{"compound": "AuAg9InBi", "space_group": "Amm2", "method": "DFT-r2SCAN", "calculated density [g cm⁻³]": 11.00, "average nearest-neighbor distance ⟨d_NN⟩ [Å]": 2.914, "lattice parameter a [Å]": 4.110, "length of lattice vector b [Å]": 6.029, "unit-cell edge length c [Å]": 18.17, "average distance from In to its 12 nearest neighbors [Å]": 2.965}